Computed values

The (010) surface of NaAuSe2 in P21/c (16.7 Å film) was studied in HSE06, where its electron affinity χ equals 4.7 eV.
Within HSE06, an isolated sheet of GaRhSe₃ is found to have an electron affinity χ of 4.5 eV.
The (11-20) facet of InCdSbS in R3m (11.0 Å thick layer) was studied in LDA, where its electron affinity χ equals 4.4 eV.
Within sX-LDA, the (11-20) surface of NaLuSe2 in R-3m (8.0 Å film) is found to have an electron affinity χ of 2.9 eV.
Within rVV10, an isolated sheet of CeH₂P₂O₆ in P-3m1 (1 layer thick) is found to have an electron affinity χ of 5.4 eV.
An isolated sheet of H₂HgNCl in Pmma (2 layers thick) was studied in LDA, where its electron affinity χ equals 6.5 eV.
The (11-20) facet of Hg₂CdMgTe₄ in R3m (9.2 Å thick layer) was studied in GGA-PBEsol, where its electron affinity χ equals 4.1 eV.
Within HSE06, the (11-20) facet of GaIn₂PSb₂ in P3m1 (4.4 Å thick layer) is found to have an electron affinity χ of 3.5 eV.
The (10-10) facet of AlGa₂As₃ in P31m (12.0 Å thick layer) was studied in LDA, where its electron affinity χ equals 4.2 eV.
Within r²SCAN, the (001) surface of Ge in P42/mnm (10.0 Å film, hydrogen-capped) is found to have an electron affinity χ of 3.5 eV.
The (100) facet of BiMgCs in P4/nmm (7.5 Å thick layer) was studied in GGA-PBEsol, where its electron affinity χ equals 2.9 eV.
Within LDA, an isolated sheet of SnPdSe₄ in P2/m (3 layers thick) is found to have an electron affinity χ of 5.4 eV.